DFT results

clean (110) surface of GaAs, surface Ga atom (bonded to 3 As, and to C of the adsorbate; 0.1 Å below the adsorbate-free surface's top heavy atom) beside reacted GaMe3 (split into C2H6Ga (on As) and CH3 (on Ga)), adsorbed at an areal density of 0.74/nm²; r2SCAN+rVV10 (remark: other products may be lower); shortest Ga–As bond: 2.45 angstrom; longest Ga–As bond: 2.55 angstrom; substrate–adsorbate bond distance d(Ga–C): 1.97 angstrom